Simulation summary

Ga2Au2Y (Cmme), Zn_Ga (4-fold site), 1 in 12
functional: r2SCAN
lattice constant a: 6.091 Å
lattice constant b: 6.088 Å
lattice constant c: 10.55 Å
mean distance from the doped site to its 4 nearest neighbours: 2.580 Å
change in volume per atom: -0.114 %

WZrPdSe6, Sb_Se (site 4 of 6) in a sheet, 1 in 18
functional: N12-SX
density of states within about 0.4 eV of the Fermi level: 0.186 states/eV per atom

antiperovskite AlSm3C, Sn_Al, 1 in 8
functional: PET-OMat-S (machine-learned potential)
substitution energy: -1.60 eV

ZrHfAsP (P-6m2)
functional: PBEsol
bulk modulus: 143 GPa

GaAl3Mg2O8 (Cm)
functional: HSE06
lattice constant a: 9.977 Å
lattice constant b: 5.728 Å
lattice constant c: 5.753 Å

AlIn2N2As (Imm2), V_Al^{0}, 30-atom cell
functional: HSE06
density of states within about 0.4 eV of the Fermi level: 0.094 states/eV per atom

In2CuLa (Cmcm), (100) slab, 9.0 Å film
functional: PBEsol
work function: 3.69 eV

CoIrW2 (P4/mmm), Ni_Co, 1 in 8
functional: PBEsol
substitution energy: -0.03 eV